Computed values

Q: What does r2SCAN+rVV10 give for a shorted metal-ferroelectric-metal structure of Pca2_1 Hf0.5Zr0.5O2(001) with Ti-terminated TiN(111) as top and bottom electrodes (8 cation planes thick, ordered alloy, rock-salt TiN strained to fit the film, abrupt single-domain model, polarization counted from cubic fluorite, with 1/2 O added and 1/2 H added for each outermost cation at its top interface, polarized toward the top interface) (remark: not checked against measurements; the reference film became distorted at an interface)?
A: The shift in the top-electrode electron injection barrier, referenced to the stoichiometric interface is 0.62 eV.